Calculated properties

r2SCAN+rVV10 run on Zr2OSe3 (P4/nmm) finished: magnetic moment = 0.00 Bohr magnetons per atom
r2SCAN+rVV10 run on NbCuSiSb (Cmcm) finished: ρ_calc = 7.10 g/cm³, ΔE vs. competing phases = 131 meV/atom, E_coh per atom = 4.90 eV atom⁻¹, density of states at the Fermi level = 0.34 per eV per atom
r2SCAN+DMFT at 600 K with a fixed double counting run on Ni3Ge2 (R-3m) finished: magnetic-ion contribution to the states at the poorer edge of the DMFT gap (0 if there is no gap or a wide band sets it) = 0.00 %
HSE06 run on strontium oxide SrO (Pm-3m) finished: computed E_g^dir = 4.39 eV; vs measured: SrO (phase not stated): smallest direct gap 5.79 eV (2 K, at X)
r2SCAN+rVV10 run on Na2TeI6 (P-31m) finished: shear elastic modulus = 8 GPa, modulus of elasticity = 20 GPa
r2SCAN+rVV10 run on palladium telluride Pd5Te4 (C2/m) finished: magnetic moment = 0.00 Bohr magnetons per atom
r2SCAN+U+rVV10 run on MoOBr3 (P4_2nm) finished: volume = 25.4 Å³/atom
r2SCAN+rVV10 run on intermetallic TlGaSn7 (P-43m) finished: E_f = 0.10 eV atom⁻¹